[r2SCAN] YCuOS in P4/nmm, No. 129: lowest optical phonon at the zone centre (negative if imaginary) = 37.41 cm⁻¹
[GFN1-xTB (tight binding)] TlGa₃Al₂P₆ in P3m1, No. 156: lowest optical phonon at the zone centre (negative if imaginary) = 31.78 cm⁻¹
[BLYP] Mg₃HgTe₄ in P4̄3m, No. 215: lowest optical phonon at the zone centre (negative if imaginary) = 36.32 cm⁻¹
[r2SCAN] RuPtCoNi₅ in P4/mmm, No. 123: lowest optical phonon at the zone centre (negative if imaginary) = 110.0 cm⁻¹
[LDA] PdIn₂F₆ in Fm3̄m, No. 225: lowest optical phonon at the zone centre (negative if imaginary) = 41.05 cm⁻¹
[r2SCAN] MgNb₂Ni₃ in P4/mmm, No. 123: lowest optical phonon at the zone centre (negative if imaginary) = 97.47 cm⁻¹
[rVV10] Zr₂HfNbSe₈ in C2/m, No. 12, -1% biaxial strain in the (100) plane: lowest optical phonon at the zone centre (negative if imaginary) = 59.90 cm⁻¹
[LDA] In₂Ga₂PAs₃ in P3m1, No. 156, +3.6% uniaxial strain along [0001]: lowest optical phonon at the zone centre (negative if imaginary) = 39.75 cm⁻¹
[SevenNet-0 (machine-learned potential)] LaCoNiB₂ in I4̄m2, No. 119: lowest optical phonon at the zone centre (negative if imaginary) = 94.59 cm⁻¹
[PET-OMat-S (machine-learned potential)] GaAs in P4₂/mnm, No. 136: lowest optical phonon at the zone centre (negative if imaginary) = 24.24 cm⁻¹
[r2SCAN] IrAgCu₂ in P4/mmm, No. 123: lowest optical phonon at the zone centre (negative if imaginary) = 86.33 cm⁻¹
[r2SCAN] chalcopyrite AgInSe₂ in I4̄2d, No. 122, +1% biaxial strain in the (110) plane: lowest optical phonon at the zone centre (negative if imaginary) = 25.85 cm⁻¹
[r2SCAN] Ga₃B₂P₃Sb₂ in R3m, No. 160, +1% biaxial strain in the (0001) plane: lowest optical phonon at the zone centre (negative if imaginary) = 43.45 cm⁻¹
[r2SCAN] LaLuZrGa₂ in I4̄m2, No. 119: lowest optical phonon at the zone centre (negative if imaginary) = 81.12 cm⁻¹
[rev-vdW-DF2] HfPdAl₂ in P4/mmm, No. 123: lowest optical phonon at the zone centre (negative if imaginary) = 107.6 cm⁻¹
[r2SCAN] Sn₃Te₂Se in R32, No. 155: lowest optical phonon at the zone centre (negative if imaginary) = -103.1 cm⁻¹
[GFN1-xTB (tight binding)] 4H-Ag in P6₃/mmc, No. 194, +1% biaxial strain in the (0001) plane: lowest optical phonon at the zone centre (negative if imaginary) = 49.70 cm⁻¹
[SevenNet-l3i5 (machine-learned potential)] Ti₄InO₂S in P6̄m2, No. 187: lowest optical phonon at the zone centre (negative if imaginary) = 60.00 cm⁻¹
[SevenNet-l3i5 (machine-learned potential)] Ag₃SO₄F in P4̄3m, No. 215, -3% uniaxial strain along [110]: lowest optical phonon at the zone centre (negative if imaginary) = 33.82 cm⁻¹
[r2SCAN] Ni₂AgGa₂ in P3̄m1, No. 164, on the lattice of Pt2AgGa2: lowest optical phonon at the zone centre (negative if imaginary) = 83.15 cm⁻¹
[r2SCAN] MnIn in P6/mmm, No. 191, +1% uniaxial strain along [11-20]: lowest optical phonon at the zone centre (negative if imaginary) = 54.94 cm⁻¹
[PET-OMat-S (machine-learned potential)] BaPt2In in R-3m: lowest optical phonon at the zone centre (negative if imaginary) = 57.04 cm⁻¹
[PBEsol] LiLa2AuO2Se2 in P-4m2: lowest optical phonon at the zone centre (negative if imaginary) = 34.76 cm⁻¹
[optB88-vdW] CsBiS₂ in R3m, No. 160: lowest optical phonon at the zone centre (negative if imaginary) = 46.02 cm⁻¹
[SOGGA] In₂GaAsPSb in Cm, No. 8, +3.38% shear strain between [100] and [010]: lowest optical phonon at the zone centre (negative if imaginary) = 43.35 cm⁻¹
[rev-vdW-DF2] Heusler ZrRu₂Sn: lowest optical phonon at the zone centre (negative if imaginary) = 181.9 cm⁻¹
[PBEsol] Ni₅Al in Cmmm, No. 65, -4.5% uniaxial strain along [001], other dimensions held: lowest optical phonon at the zone centre (negative if imaginary) = 188.4 cm⁻¹
[PBEsol] BaSbO₃ in R3, No. 146, on the lattice of BaBiO3: lowest optical phonon at the zone centre (negative if imaginary) = -85.02 cm⁻¹
[HSE06] TaW₃Ni₂ in Fmm2, No. 42: lowest optical phonon at the zone centre (negative if imaginary) = 44.30 cm⁻¹
[r2SCAN] LaIrZn in P-6m2: lowest optical phonon at the zone centre (negative if imaginary) = 60.82 cm⁻¹
[HSE06] cubic RbMgCl₃, +1% biaxial strain in the (110) plane, other dimensions held: lowest optical phonon at the zone centre (negative if imaginary) = 61.75 cm⁻¹
[PBEsol] AgBaIrH₆ in F4̄3m, No. 216, on the lattice of NaBaIrH6: lowest optical phonon at the zone centre (negative if imaginary) = -45.86 cm⁻¹, mean electronic relative permittivity = 5.027, long-wavelength refractive index (mean over directions) = 2.242, birefringence (extraordinary less ordinary index) = 0.000